We ran r²SCAN on cubic NiRh2Te4 (Fd-3m, cubic) and found that its interband ε2 (0.5 eV) is 83, its interband ε2 (0.75 eV) is 54, its interband ε2 (1 eV) is 17, its interband ε2 (1.25 eV) is 22, its interband ε2 (1.5 eV) is 22 and its interband ε2 (2 eV) is 21.
We ran r²SCAN on monoclinic Y2InSn (P21/m, monoclinic) and found that its interband ε2 (0.5 eV) is 26, its interband ε2 (0.75 eV) is 23, its interband ε2 (1 eV) is 17, its interband ε2 (1.25 eV) is 11, its interband ε2 (1.5 eV) is 14 and its interband ε2 (2 eV) is 14.
When tetragonal Pt5HgP (P4/mmm, tetragonal) is calculated with r²SCAN, the interband ε2 (0.5 eV) is 61, the interband ε2 (0.75 eV) is 60, the interband ε2 (1 eV) is 55, the interband ε2 (1.25 eV) is 30, the interband ε2 (1.5 eV) is 28 and the interband ε2 (2 eV) is 30.
We ran r2SCAN+rVV10 on La3P2S (P-3m1) and found that its interband ε2 (0.5 eV) is 2.6, its interband ε2 (0.75 eV) is 0.58, its interband ε2 (1 eV) is 0.23, its interband ε2 (1.25 eV) is 0.13, its interband ε2 (1.5 eV) is 0.09 and its interband ε2 (2 eV) is 2.9.
We ran r²SCAN on monoclinic La2RhAg2 (C2/m, monoclinic) and found that its interband ε2 (3 eV) is 13 and its interband ε2 (5 eV) is 5.6.
We ran r²SCAN on hexagonal SrYZn4 (P6/mmm, hexagonal) and found that its interband ε2 (3 eV) is 7.9 and its interband ε2 (5 eV) is 5.2.
We ran r²SCAN on orthorhombic Mg6AgZn5 (Cmmm, orthorhombic) and found that its interband ε2 (3 eV) is 5.8 and its interband ε2 (5 eV) is 1.5.
When monoclinic TaPd2Se3 (P21/m, monoclinic) is calculated with r2SCAN+rVV10, the interband ε2 (3 eV) is 11 and the interband ε2 (5 eV) is 6.5.
We ran r²SCAN on ScHf2NbC4 (P2/m) and found that its interband ε2 (3 eV) is 13 and its interband ε2 (5 eV) is 10.
When Ag6CuSe4 (I-42m) is calculated with r²SCAN, the interband ε2 (3 eV) is 6.9 and the interband ε2 (5 eV) is 7.0.
We ran r²SCAN on monoclinic Zr3Rh4Sn (Pm, monoclinic) and found that its interband ε2 (0.5 eV) is 107, its interband ε2 (0.75 eV) is 54, its interband ε2 (1 eV) is 32, its interband ε2 (1.25 eV) is 26, its interband ε2 (1.5 eV) is 21 and its interband ε2 (2 eV) is 20.
We ran r²SCAN on tetragonal YMg3Cu (I4mm, tetragonal) and found that its interband ε2 (0.5 eV) is 80, its interband ε2 (0.75 eV) is 33, its interband ε2 (1 eV) is 30, its interband ε2 (1.25 eV) is 16, its interband ε2 (1.5 eV) is 12 and its interband ε2 (2 eV) is 15.